{"compound": "amorphous Ga-Zn oxide (Ga:Zn = 2:1)", "system": "O atom (bonded to 2 Ga and 1 Zn; 3.12 Å from the defect) at an O vacancy (charge 0; the missing O was bonded to 2 Ga and 1 Zn; nearest metals Ga at 1.2 Å, Ga at 1.5 Å, Zn at 2.7 Å, Ga at 3.5 Å and Zn at 3.6 Å)", "method": "r2SCAN", "remark": "not checked against measurements; a learned potential made the glass; includes a lasting rearrangement of the glass; with the core hole its sign may differ", "initial-state O 1s binding energy relative to the average for oxygen in the defect-free film [eV]": 0.36, "initial-state O 1s core-level shift (CLS) from the same atom's binding energy in the pristine structure [eV]": 0.24}
{"compound": "near-interface Ga vacancy, SiO2 on the polar faces of GaN", "system": "depth 3.3 Å in GaN, interface 1 = Ga-polar (0001) GaN meeting SiO2, 4 N nearest neighbours", "method": "HSE06", "remark": "one site in one model; the defect moves or rebonds away from this site; this method missed its lab check; includes rebonding", "vertical transition level relative to the valence band maximum of GaN, q = +3 → +2 [eV]": 1.96, "energy gained by relaxing the defect in charge state +2 from the geometry of charge state +3 [eV]": 1.17, "vertical transition level relative to the valence band maximum of GaN, q = +2 → +3 [eV]": -0.18, "energy gained by relaxing the defect in charge state +3 from the geometry of charge state +2 [eV]": 0.97, "configuration-coordinate difference ΔQ between the +3 and +2 charge states [amu^½ Å]": 7.6}
{"compound": "a-In–Ga–Zn–O with cation ratio In:Ga:Zn = 5:1:6", "system": "Zn atom (bonded to 4 O; 3.50 Å from the defect) at an O vacancy with one H 2.5 Å away (charge -1; as H on metal; the missing O was bonded to 2 In and 2 Zn; the metals nearest to the vacant site are In at 1.6 Å, In at 1.9 Å, In at 2.5 Å, Zn at 2.5 Å and Zn at 2.8 Å)", "method": "LAK on r2SCAN geometries", "remark": "such values missed their lab check; a learned potential made the glass; it may ionize in a larger cell; metals trap two of the electrons, and in HSE06 such forms are almost never as stable as charge +1; includes a lasting rearrangement of the glass; the sign means little, as η is near 1", "⁶⁷Zn NQCC (C_Q) [MHz]": 10.7}
{"compound": "4H-SiC", "system": "S dopant on a C site next to an O dopant on a C site (S_{C}–O_{C}), 4H polytype, charge +1, spin 1/2, on the hexagonal site of C and the hexagonal site of C, about C1 symmetry, nucleus: Si with 1 O at 1.87 Å, 2 C at 1.88 to 1.89 Å, 1 Si at 2.39 Å and 1 S at 2.48 Å, 3.1 Å from the atom with the most spin", "method": "r2SCAN on HSE06 geometries", "remark": "probably depends on the cell's size; sensitive to the k-mesh", "integrated spin magnetization in the atom's Voronoi volume [electrons]": 0.051}
{"compound": "cubic IrAl intermetallic", "space_group": "No. 221", "system": "vacancy-mediated Bi diffusion, on the Ir sublattice, in a pair with one Ir vacancy", "method": "RPBE on r2SCAN geometries", "remark": "not checked against measurements; may not be converged with the cell's size", "solute–vacancy binding enthalpy at 0 K (positive when the pair is bound) [eV]": 0.32}
{"compound": "clean NiAl(110)", "system": "ordered monolayer of the phosphonic acid C6H7O3P (R-PO(OH)2 → RPO3* + H2, R = phenyl), molecules packed at 3.46 per nm², 2 to a cell", "method": "r2SCAN+rVV10 on rev-vdW-DF2 geometries", "remark": "not checked against measurements; the molecules pull a cation off the surface, and may etch it", "ΔE_rxn per molecule (vs uncoated surface + gas, negative if favourable) [eV]": -3.23}
{"compound": "gas-phase reaction Pt(C5Me5)Me3 → Pt(C5Me5)Me2 + Me", "method": "a collision-limit estimate on ωB97M-V//PBE0-D3(BJ)", "remark": "not checked against measurements", "log10 of an upper bound on the high-pressure rate constant in s⁻¹ at 300 °C": -0.5, "log10 of an upper bound on the high-pressure rate constant in s⁻¹ at 400 °C": 2.4}
{"compound": "amorphous Al2O3 on amorphous InGaZnO4", "system": "In atom (bonded to 4 O at 2.07 to 2.31 Å and 1 S at 2.46 Å; bonded to the added S; 1.2 Å into the amorphous InGaZnO4 from the interface) at an O vacancy with added S (charge 0; 0.3 Å into the amorphous Al2O3 from the interface) in a stack", "method": "HSE06 ΔSCF", "remark": "atoms' shifts narrowly missed their lab check; one small model of the interface; includes a wider rearrangement of the stack", "In 3d BE shift vs. the same atom without the defect [eV]": -0.16}
{"compound": "LaF3(0001)", "system": "ligand transfer F* + SiBr(CH3)3 → Br* + SiF(CH3)3, which hands Br to a top La atom (originally bonded to 9 F), simulation cell with a 1.33 nm² cross-section parallel to the surface", "method": "transition-state theory on ωB97M-V//r2SCAN+rVV10", "remark": "r2SCAN+rVV10 missed its lab check on barriers", "base-10 logarithm of the forward rate per unoccupied site in s⁻¹, from the gas at 1 Torr, 150 °C": -1.7, "base-10 logarithm of the forward rate per unoccupied site in s⁻¹, from the gas at 1 Torr, 250 °C": -1.5, "base-10 logarithm of the forward rate per unoccupied site in s⁻¹, from the gas at 1 Torr, 350 °C": -1.2, "log10 of the surface reaction rate constant in s⁻¹ at 150 °C, from the adsorbed state": 3.0, "log10 of the surface reaction rate constant in s⁻¹ at 250 °C, from the adsorbed state": 4.6, "log10 of the surface reaction rate constant in s⁻¹ at 350 °C, from the adsorbed state": 5.6}
{"compound": "cubic Ni3Si (nickel silicide)", "space_group": "No. 221", "system": "Zn dopant on a Ni site (Zn_{Ni})", "method": "r2SCAN", "QTAIM atomic charge q(Zn) [e]": 0.27, "μ(Zn) [μB]": 0, "Ω_rel [Å³]": 3.0, "shortest Zn-Ni interatomic distance [Å]": 2.44, "shortest Zn-Si interatomic distance [Å]": 2.57}
{"compound": "amorphous In2O3", "system": "O atom (bonded to 4 In; 2.83 Å from the defect) at interstitial H (charge -1; as a hydroxyl; nearest metals In at 2.6 Å, In at 2.7 Å, In at 2.9 Å, In at 3.2 Å and In at 3.2 Å)", "method": "r2SCAN", "remark": "not checked against measurements; a learned potential made the glass; metals trap two of the electrons, and in HSE06 such forms are almost never as stable as charge +1; includes a lasting rearrangement of the glass; without the cell's charged background, about 0.2 eV higher per unit of positive charge; with the core hole its sign may differ", "initial-state O 1s binding energy relative to the average for oxygen in the defect-free film [eV]": -0.09, "initial-state O 1s core-level shift (CLS) from the same atom's binding energy in the pristine structure [eV]": -0.10}
{"compound": "interstitial Ca in a-SiCN:H with 21 at.% H", "system": "energetically preferred site of each cell, arithmetic mean over cells", "method": "DD-PBE0 on r2SCAN geometries", "remark": "not checked against measurements; the glass is a bond-switching model; the guest binds to a flaw of the glass in some cells; a charge between them is left out, as it didn't stay on the guest", "(+2/0) defect level above the top of the valence band [eV]": 1.60}